[DFT (PBEsol)] PtSnSe4, nanosheet, isotropic in-plane strain of +2.25%: average nearest-neighbour interatomic distance = 2.554 Å, vertical distance between the top and bottom atoms = 2.925 Å, shortest Pt nearest-neighbour distance = 2.517 Å, longest Pt–neighbour distance in the first coordination sphere = 2.527 Å
[DFT (PBEsol)] Sn3SeS5, nanosheet: average nearest-neighbour interatomic distance = 2.582 Å, vertical distance between the top and bottom atoms = 3.096 Å, lattice parameter a = 6.357 Å, mean distance d_avg of the 6 nearest atoms from the Sn site = 2.593 Å
[DFT (PBE)] orthorhombic SnGeO4 [Cmmm], +3% equibiaxial strain in (010), other strain components zero: average nearest-neighbour interatomic distance = 2.006 Å, shortest O nearest-neighbour distance = 1.977 Å, longest O–neighbour distance in the first coordination sphere = 2.113 Å
[DFT (PBE)] tetragonal Ni2EuAs2 [I4/mmm], +1.6% equibiaxial strain in (001), other strain components zero: average nearest-neighbour interatomic distance = 2.563 Å, shortest As nearest-neighbour distance = 2.390 Å, longest As–neighbour distance in the first coordination sphere = 2.390 Å
[DFT (PBEsol)] orthorhombic Ni8CoFe3 [Pmmm], -2.25% equibiaxial strain in (100), other strain components zero: average nearest-neighbour interatomic distance = 2.408 Å, shortest Fe nearest-neighbour distance = 2.399 Å, longest Fe–neighbour distance in the first coordination sphere = 2.442 Å
[DFT (PBE)] monoclinic B6N5P [Cm], +2.4% equibiaxial strain in (001), other strain components zero: average nearest-neighbour interatomic distance = 1.621 Å, shortest P nearest-neighbour distance = 1.817 Å, longest P–neighbour distance in the first coordination sphere = 1.881 Å
[DFT (PBEsol)] rhombohedral GeHf3O8 [R3m] (remark: doubtful): average nearest-neighbour interatomic distance = 1.847 Å, lattice parameter a = 6.113 Å
[DFT (PBEsol)] PbSe, nanosheet, isotropic in-plane strain of -1%: average nearest-neighbour interatomic distance = 2.795 Å, vertical distance between the top and bottom atoms = 2.826 Å, shortest Pb nearest-neighbour distance = 2.795 Å, longest Pb–neighbour distance in the first coordination sphere = 3.026 Å
[DFT (PBE)] monoclinic SnTi5N6 [C2/m], +4.5% equibiaxial strain in (001), other strain components zero: average nearest-neighbour interatomic distance = 2.186 Å, shortest Ti nearest-neighbour distance = 2.139 Å, longest Ti–neighbour distance in the first coordination sphere = 2.410 Å
[DFT (PBEsol)] trigonal Al4Cu2Ni3Pt [P3m1], +1% equibiaxial strain in (10-10), other strain components zero: average nearest-neighbour interatomic distance = 2.405 Å, shortest Pt nearest-neighbour distance = 2.537 Å, longest Pt–neighbour distance in the first coordination sphere = 2.791 Å
[DFT (PBEsol)] WNbSe4, nanosheet, isotropic in-plane strain of +1.5%: average nearest-neighbour interatomic distance = 2.546 Å, vertical distance between the top and bottom atoms = 3.355 Å, shortest W nearest-neighbour distance = 2.532 Å, longest W–neighbour distance in the first coordination sphere = 2.553 Å
[DFT (PBE)] monoclinic Rh2Ag3LiO6 [C2/m], ε = +4.5% along [001], all other strain components zero: average nearest-neighbour interatomic distance = 2.075 Å, shortest Rh nearest-neighbour distance = 2.015 Å, longest Rh–neighbour distance in the first coordination sphere = 2.019 Å
[DFT (PBEsol)] rhombohedral Al7GaP8 [R3m], +2% equibiaxial strain in (11-20), other strain components zero: average nearest-neighbour interatomic distance = 2.392 Å, shortest Al nearest-neighbour distance = 2.390 Å, longest Al–neighbour distance in the first coordination sphere = 2.409 Å
[DFT (r2SCAN)] hexagonal Al3Nb4C6 [P63/mmc], lattice parameters set to Zr4Al3C6 values: average nearest-neighbour interatomic distance = 2.164 Å, mean distance d_avg of the 6 nearest atoms from the Nb site = 2.361 Å
[PBE+D3(BJ)] orthorhombic PbSrSbI [Pmm2], lattice parameters set to SrPbAsI values: average nearest-neighbour interatomic distance = 3.004 Å, mean distance d_avg of the 4 nearest atoms from the Sb site = 2.995 Å
[PBE+D3(BJ)] hexagonal WPCl [P-6m2], lattice parameters set to WPBr values: average nearest-neighbour interatomic distance = 2.498 Å, mean distance d_avg of the 3 nearest atoms from the Cl site = 2.534 Å
[DFT (r2SCAN)] WMo3Si8 [C2/m], +1.6% biaxial strain in the (001) plane, other dimensions held: average nearest-neighbour interatomic distance = 2.608 Å, shortest Si nearest-neighbour distance = 2.599 Å, longest Si–neighbour distance in the first coordination sphere = 2.675 Å
[DFT (PBEsol)] BaSrHf2O6 [Amm2], on the lattice of BaSrRu2O6: average nearest-neighbour interatomic distance = 2.125 Å, mean distance d_avg of the 6 nearest atoms from the Hf site = 2.060 Å
[DFT (PBE)] Al5P3As2 [R3m], on the lattice of Ga5P3As2: average nearest-neighbour interatomic distance = 2.405 Å, mean distance d_avg of the 4 nearest atoms from the Al site = 2.426 Å
[DFT (r2SCAN)] rock-salt LiCl, (001)-plane biaxial strain: +1% (remark: doubtful): average nearest-neighbour interatomic distance = 2.520 Å, shortest Li nearest-neighbour distance = 2.520 Å, longest Li–neighbour distance in the first coordination sphere = 2.566 Å, (001) out-of-plane strain = -0.805 %
[DFT (PBEsol)] TaZrW2 [P2/m], on the lattice of TaNbW2: average nearest-neighbour interatomic distance = 2.756 Å, mean distance d_avg of the 8 nearest atoms from the Zr site = 2.781 Å
[DFT (PBE)] NiAuSn2 [P-3m1], on the lattice of PtAuSn2: average nearest-neighbour interatomic distance = 2.750 Å, mean distance d_avg of the 8 nearest atoms from the Ni site = 2.750 Å
[rev-vdW-DF2] SnGeSb4Te8 [C2/m], +2% biaxial strain in the (100) plane, other dimensions held: average nearest-neighbour interatomic distance = 3.055 Å, shortest Sb nearest-neighbour distance = 3.026 Å, longest Sb–neighbour distance in the first coordination sphere = 3.289 Å
[DFT (PBE)] VSe2, nanosheet: average nearest-neighbour interatomic distance = 2.497 Å, vertical distance between the top and bottom atoms = 3.158 Å, mean distance d_avg of the 3 nearest atoms from the Se site = 2.497 Å
[DFT (LDA)] trigonal W3Ti3C2N4 [P3m1], lattice parameters set to Ti3Cr3C2N4 values: average nearest-neighbour interatomic distance = 2.024 Å, mean distance d_avg of the 6 nearest atoms from the W site = 2.079 Å
[PBE+D3(BJ)] trigonal HfZrS3Se [P3m1], lattice parameters set to ZrTiS3Se values: average nearest-neighbour interatomic distance = 2.541 Å, mean distance d_avg of the 6 nearest atoms from the Hf site = 2.572 Å
[DFT (LDA)] tetragonal Al2BiLuO6 [P4/mmm], lattice parameters set to LaBiAl2O6 values: average nearest-neighbour interatomic distance = 2.007 Å, mean distance d_avg of the 12 nearest atoms from the Lu site = 2.602 Å
[DFT (r2SCAN)] Al3PAsSb [P3m1], +2.25% shear strain between [0001] and [11-20]: average nearest-neighbour interatomic distance = 2.451 Å, shortest Al nearest-neighbour distance = 2.370 Å, longest Al–neighbour distance in the first coordination sphere = 2.658 Å
[DFT (PBEsol)] cubic Ga3Li [Pm-3m], lattice parameters set to LuGa3 values: average nearest-neighbour interatomic distance = 2.930 Å, mean distance d_avg of the 12 nearest atoms from the Li site = 2.930 Å
[DFT (r2SCAN)] orthorhombic Zr3NbSi4 [Pmmm], lattice parameters set to NbTi3Si4 values: average nearest-neighbour interatomic distance = 2.609 Å, mean distance d_avg of the 12 nearest atoms from the Zr site = 2.776 Å
[DFT (r2SCAN)] alpha-MoB2, [0001]–[11-20] shear strain: +1.5%: average nearest-neighbour interatomic distance = 1.960 Å, shortest B nearest-neighbour distance = 1.743 Å, longest B–neighbour distance in the first coordination sphere = 1.744 Å
[DFT (PBE)] orthorhombic HfZr2SiO8 [Cmmm], lattice parameters set to Zr2TiSiO8 values: average nearest-neighbour interatomic distance = 1.906 Å, mean distance d_avg of the 6 nearest atoms from the Hf site = 2.073 Å